Simulation summary

Crystal  Space group  System  Method  Result
Ga2Al  P4/mmm, tetragonal  (001) surface plane, 12.2 Å film  PBEsol  work function Φ 4.3 eV
Mg4Pt2Ga3  -  (100)-oriented slab, about 14 Å thick (on the ordered crystal's own axes), with Al for the outermost Mg  rVV10  DOS within ~0.2 eV of EF 0.358 states/eV per atom